First-principles data

Within r2SCAN meta-GGA, TaWMo2Si8 in Pmmm, #47 is found to have an a of 3.215 angstrom, a b of 6.454 angstrom and a c of 7.903 angstrom.

A substitutional C impurity at the N site (site 6 of 6) in YAlN2 in P3m1, #156 (16.7% C doping) was studied in DFT (PBE), where its net spin magnetization integrated over the cell equals 0.951 μB and its maximum site-projected spin moment equals 0.417 μB.

Co2Ni2Cu3Pd in Pmm2 was studied in EAM (force field), where its transverse wave speed c_T in a polycrystalline solid equals 2.381 km s⁻¹ and its θ_D from the mean sound velocity equals 348.1 K.

A substitutional Bi impurity at the Si site in Cu2HgSiSe4 in I-4, #82 (substituted fraction x = 1/4) was studied in DFT (PBE), where its ΔE_sub equals 0.98 eV.